DFT results

compound; theory; remark; result
PtSeTe/MoTe2 heterobilayer; r2SCAN+rVV10 with HSE06 band edges; this method failed a lab check: barrier for holes; hole barrier from the lower sheet into the upper -0.302 eV
interface of Ba0.5Ca0.5Hf0.25Sn0.75O3 with KNbO3, coherently strained to (001)-oriented KNbO3; a dielectric-dependent hybrid + spin-orbit coupling; -; "hole barrier from the first layer into the second -0.584 eV; theoretical first layer's gap 5.24 eV; theoretical second layer's gap 2.89 eV"
Ac(111) [Fm-3m] on top of Ti5Si4(100) [P41212]; r2SCAN+rVV10; -; "work of separation 2.58 J/m²; shortest distance across 2.72 Å; contact potential -0.589 eV"
GeTe(11-20) [R3m] with a SiC(110) [F-43m] overlayer; r2SCAN+rVV10 with HSE06 band edges; -; "valence offset (film less substrate) -1.16 eV; conduction offset (film less substrate) 0.353 eV"
interface of InAs with AlGaSb (Al fraction 0.3125), coherently strained to (001)-oriented AlSb; HSE06 + spin-orbit coupling; -; "electron barrier from the first layer into the second 1.12 eV; hole barrier from the first layer into the second -0.417 eV; theoretical first layer's gap 0.175 eV; theoretical second layer's gap 0.880 eV"
interface of Ge with In0.1875Ga0.8125As0.0625P0.9375, coherently strained to (110)-oriented Ge; HSE06 + spin-orbit coupling; -; "hole barrier from the first layer into the second 0.906 eV; theoretical first layer's gap 0.716 eV; theoretical second layer's gap 1.85 eV"
Fm-3m TaN(100) on P63/mmc Zr2N2S(0001), fit 2; r2SCAN+rVV10; this method failed a lab check: work of separation; work of separation 2.57 J/m²
Ni3Si(100) [Pm-3m] on top of Ag2SiS3(001) [P21/c]; r2SCAN+rVV10; this method failed a lab check: work of separation; work of separation 1.88 J/m²